Calculated properties

Task: estimate the r²SCAN on r²SCAN+rVV10 geometries result for an N atom (in C6H14NSi; bonded to 2 C and Si) of reacted SiH3(NiPr2) (split into C6H14NSi (on Ir and O), 2 × H (on Ir) and OH (with O from the slab, with no bond to the surface)) on Ir(111)-(2×2)-O (θ = 1/4, fcc sites) (at a coverage of 0.98/nm²) (remark: other products may be lower).
Answer: net Bader charge of the nitrogen atom in the ground state -1.53 e, q_Bader(N) with the core hole (hole charge included) -1.32 e and Bader electrons gained by the adsorbate upon core-hole creation (overestimates the charge transfer) 0.56

Q: What does r²SCAN+rVV10//rev-vdW-DF2 give for the sublimation Mn2(C8H19N2)2(NEt2)2(s) → Mn2(C8H19N2)2(NEt2)2(g) (C8H19N2 has SMILES CC[N-]C(C)(C)CN(C)C) (molecular solid, space group: P-1, formula units per primitive cell: 2) (remark: the same calculation in rev-vdW-DF2 missed its lab check on differences between like compounds; the crystal's bond lengths may be wrong, to judge by measurements)?
A: The energy of sublimation in the static-lattice approximation is 166.8 kJ mol⁻¹ and the enthalpy of sublimation at 298 K, estimated as the static sublimation energy minus 2RT is 161.8 kJ mol⁻¹.

Q: What does r²SCAN+rVV10 give for Sr-doped anatase TiO2 with 2 Sr substituting for Ti and 2 oxygen vacancies per 8 formula units (most stable configuration found, cell and ions fully relaxed, P-1 symmetry) (remark: not checked against measurements; the anatase cell is probably only metastable; the anatase cell is partly reconstructed)?
A: The fractional contribution of oxygen to the valence band edge is 0.90, the fractional contribution of titanium to the valence band edge is 0.06 and the Ti character of the CBM is 0.97.

Q: What does r²SCAN ΔSCF on r²SCAN+rVV10 geometries give for an N atom (bonded to 2 C and Sn; one of 3 alike) of gaseous tris(dimethylamido)(isopropyl)tin (Sn(iPr)(NMe2)3) (isolated molecular species)?
A: The N 1s binding energy (referenced to the vacuum level, calibrated to one measured line) is 403.15 eV, the N 1s binding energy shift relative to N bonded to 3 H in gas-phase NH3 is -2.37 eV, the initial-state contribution to the N 1s core-level shift relative to N bonded to 3 H in gas-phase NH3 is -0.07 eV and the N 1s BE shift due to final-state effects, referenced to N with 3 bonded H neighbors in NH3 vapor is -2.30 eV.

Task: estimate the r²SCAN+rVV10 result for one Na atom on free-standing monolayer GaSe with one Se vacancy in the upper face (at the transition state for passing through).
Answer: height above the mid-plane of the sheet -1.85 Å, electrons lost by Na according to Bader charge analysis 0.79 e, Hirshfeld magnetic moment of Na 0.01 μB, total spin magnetic moment 1 μB, minimum Na–Se distance 2.48 Å and minimum Na–Ga distance 2.57 Å

Q: What does B2GP-PLYP-D3(BJ)//ωB97X-D3(BJ) give for gaseous MoCl(NMe2) (name: chloro(dimethylamido)molybdenum) (remark: not checked against measurements; spin-contaminated)?
A: The vertical ionization energy is 7.66 eV and the vertical electron affinity is 0.64 eV.

Q: What does ωB97M-V//ωB97X-D3(BJ) give for gaseous GeF2(NH2) (name: amidodifluorogermanium) (remark: not checked against measurements)?
A: The vertical ionization energy is 9.65 eV, the adiabatic ionization energy is 8.49 eV, the vertical electron affinity is 2.00 eV, the electron affinity (adiabatic) is 2.85 eV and the vertical detachment energy (VDE) of the anion is 3.56 eV.

Task: estimate the r²SCAN result for Sb on Ga's site in InGaZnO4 (P2/m) (with its cations ordered, in its lowest form at each charge) (remark: not checked against measurements).
Answer: transition level (2+/0) above E_v 1.62 eV, dε(+2/0)/dP, referenced to the VBM -2 meV/GPa and pressure coefficient of the depth of the (+2/0) charge transition level below the conduction band edge 22 meV/GPa

Q: What does r²SCAN+rVV10//rev-vdW-DF2 give for the surface reaction NH3* + O* → NH2* + OH* on the Al-terminated Al3Ta(110) surface (remark: the same calculation in rev-vdW-DF2 missed its lab check)?
A: The transition-state energy relative to the separately adsorbed reactants is 0.60 eV.

Task: estimate the rev-vdW-DF2 result for a single Pb adatom on monolayer MoS2 (remark: the same calculation in r2SCAN+rVV10 missed its lab check on barriers).
Answer: hopping barrier along the easiest diffusion direction 0.127 eV

Q: What does ωB97X-D3(BJ) give for gaseous AlMe3(CO) (name: carbonyltrimethylaluminium)?
A: The vibrational zero-point energy is 3.099 eV.

Q: What does transition-state theory on rev-vdW-DF2//r²SCAN+rVV10 (no better than guessing on published processes) give for the initial uptake of tricarbonyl(trimethylenemethane)ruthenium after the inhibitor 1-hexyne (100 Pa; a full layer wherever it stays) on Ru(0001) (bare) versus SiOCH, represented by methylated amorphous SiO2 with 2.8 Si–CH3 and 1.4 OH per nm² (gas-phase precursor at a pressure of 10 Pa) (remark: this method missed its lab check on sticking probabilities; first steps on ideal surfaces, not a film's selectivity; one patch of a glass that a learned potential made; the slab may have a lower form; this approach missed its lab check on selectivity; uptake on Ru(0001) may be too low; uptake on SiOCH may be too low)?
A: The log10 of the ratio of the uptake rate on Ru(0001) to that on SiOCH at 150 °C is -87.9.